First-principles data

According to r2SCAN+D4, GaSiSe [R-3m] (temperature: 300) has a vdW-corrected r2SCAN phonon thermal conductivity κph in the direction of best heat conduction at room temperature of 36.2 W/m·K, a κL (avg., isotopically pure, 300 K, r2SCAN-BTE) of 27.35 W/m·K, a proportion of heat-carrying phonon scattering due to four-phonon interactions in an r2SCAN BTE calculation at room temperature of 10.0 %, a phonon MFP at 50% of cumulative κL at room temperature from the Boltzmann transport equation with r2SCAN of 182.6 nm, an aa component of the lattice thermal conductivity tensor at room temperature (BTE with r2SCAN force constants) of 36.16 W/m·K and a κL along b at room temperature (r2SCAN, phonon BTE) of 36.16 W/m·K. According to r2SCAN, Sn(PF6)2 [Pa-3] has a ¹¹⁹Sn Mössbauer quadrupole splitting ΔEQ of 0.03 mm/s. According to r2SCAN+DMFT at 600 K with a fixed double counting, paramagnetic, with an assumed rate for phonons, FeZn intermetallic [P4/mmm] (double counting: fixed, bands: r2scan, kelvin: 600) has a dc resistivity ρ at T = 600 K (DMFT) of 111 μΩ-cm and a thermopower S (DMFT, PM phase, 600 K) of -4 uV/K. At the Boltzmann equation in r2SCAN+U, with Mo's mass set to 183.8 level, B2MoO6W [R-3] (temperature: 300, grain: 20, mass of: Mo, mass: 183.8) (remark: without scattering by spins) shows a κph along b (300 K, Peierls–Boltzmann equation, r²SCAN+U, mass substitution on one element) of 35.07 W/m·K, a c-axis lattice thermal conductivity at room temperature from the Boltzmann transport equation in r2SCAN+U with the atomic mass of one element modified of 31.32 W/m·K and an orientation-averaged lattice thermal conductivity κ_lat with boundary scattering in 20 nm grains and a modified mass for one element (r²SCAN+U, BTE, T = 300 K) of 7.53 W/m·K. At the r2SCAN level, olivine Fe2GeS4 shows a volume per atom of 18.7 Å3/atom. According to a fit to the RPA's screening (on r2SCAN's bands), HfOS [P4/nmm] has a range-separation parameter μ of 1.48 Å⁻¹. According to r2SCAN, the barium titanium antimonide BaTiSb [P4/nmm] has a hyperbolic window width ΔE of 0.00 eV, a C* of 10, a lightness L* of 65, a CIELAB a* of 4, a CIE b* of 9 and a solar absorptance of a flat surface of 63 %. According to HSE06, the calcium tin telluride CaSn3Te4 [R3m] has a calculated bandgap of 0.42 eV. At the r2SCAN level, AlGe2Si2As [Imm2] (temperature: 300) shows a lattice thermal conductivity along the most conductive direction at room temperature (BTE, r2SCAN) of 83.56 W/m·K, a κL (avg., isotopically pure, 300 K, r2SCAN-BTE) of 83.60 W/m·K, a proportion of heat-carrying phonon scattering due to four-phonon interactions in an r2SCAN BTE calculation at room temperature of 13.3 %, a phonon MFP at 50% of cumulative κL at room temperature from the Boltzmann transport equation with r2SCAN of 516.4 nm, an aa component of the lattice thermal conductivity tensor at room temperature (BTE with r2SCAN force constants) of 83.56 W/m·K and a κL along b at room temperature (r2SCAN, phonon BTE) of 52.64 W/m·K. At the r2SCAN level, the calcium scandium arsenide Ca7ScAs2 [R-3m] (remark: the magnetic order is undecided) shows a magnetic moment of 0.10 μ_B/atom. At the r2SCAN level, LuYNiRh intermetallic [F-43m] shows a magnetic moment of 0.00 μ_B/atom. According to Boltzmann equation in PET-OMat, on a structure that the potential relaxed and DFT didn't, the neodymium iridium telluride NdIrTe [F-43m] (temperature: 300) has a mode-averaged relative phonon linewidth ⟨Γ/ω⟩ (MLFF + BTE, 300 K) of 19.76 %. According to r2SCAN+rVV10, BeB2C4N2 [P-3m1] has a K0 of 363 GPa. At the r2SCAN level, the lithium palladium hydride LiPd3H4 [I4/mmm] shows a density ρ of 8.23 g/cm3, a decomposition energy (negative if stable) of 28 meV atom⁻¹, a cohesive energy Ec of 3.12 eV/atom and a DOS at EF of 0.20 per eV per atom. At the Boltzmann equation in r2SCAN, with As's mass set to 121.8 level, AsIn2P [I-42d] (temperature: 300, mass of: As, mass: 121.8) shows a share of κ_lat due to interband phonon tunnelling at room temperature (r2SCAN, Boltzmann equation, mass substitution on one element) of 0.93 %, a 4-phonon to total scattering rate ratio τ_4ph⁻¹/τ_tot⁻¹ for heat-carrying modes with one element's mass rescaled (phonon BTE, r2SCAN, 300 K) of 14.2 %, a phonon MFP at 50% κL accumulation at room temperature from the r2SCAN BTE with the atomic mass of one element modified of 349.3 nm, a r2SCAN phonon thermal conductivity in the a direction at room temperature from Boltzmann transport theory with one element's mass artificially altered of 17.61 W/m·K, a b-axis lattice thermal conductivity at room temperature (BTE, r2SCAN) with the atomic mass of one element changed of 17.61 W/m·K and a phonon thermal conductivity in the c direction at room temperature from the BTE with r2SCAN force constants and one element assigned a different mass of 17.00 W/m·K. At the r2SCAN level, CsO3SbSr [P3] shows a magnetic moment of 0.00 μ_B/atom.